Compound	Symmetry	Case	Theory	Remark	Result
tetragonal BaFe₂P₂	I4/mmm	spin polarization neglected	r2SCAN meta-GGA	-	B_0 99 GPa
orthorhombic La₃Ni₄Si₄	Immm	(015) facet, spin polarization neglected	r2SCAN meta-GGA	-	γ_surf 1.2 J m-2
tetragonal Ag₂BeSiTe₄	I-4	-	r2SCAN with spin-orbit coupling	-	r2SCAN valence-band split-off energy 0.678 eV; r²SCAN spin-splitting energy ΔE at the VBM 36 meV; linear spin-splitting coefficient at the valence band maximum (r2SCAN) 0.61 eV Å; relative weight of the Rashba component in the r2SCAN valence-band-edge spin texture 0.00 %; single-axis spin fraction at the valence band edge in r²SCAN 50 %
monoclinic V₈Al₃	C2/m	-	r2SCAN meta-GGA	-	frequency of the lowest Γ-point optical mode 38 1/cm; highest zone-centre vibrational wavenumber excluding the longitudinal-optical (LO) shift 328 1/cm
cubic ErPdSb	F-43m	-	r2SCAN+rVV10	-	theoretical density 9.61 g/cm3; ΔE vs. competing phases -155 meV/atom
rhombohedral MoF₃	R-3c	-	r2SCAN+U	-	heat of formation -2.8 eV per atom
Y3Ir4Ge13	Pm-3n	(210) surface	r2SCAN meta-GGA	perhaps lowered by a distortion	γ_surf 1.1 J m-2
C49 TiSi₂	-	(010) facet	r2SCAN meta-GGA	-	γ_surf 1.8 J m-2